First-principles data

According to PBEsol, hexagonal In3PdRh2Y3 in #189 has a V/N of 20.7 A^3/atom.

At the PBEsol+D3(BJ) level, cubic K2SCl6 in #225 shows a V/N of 23.3 A^3/atom.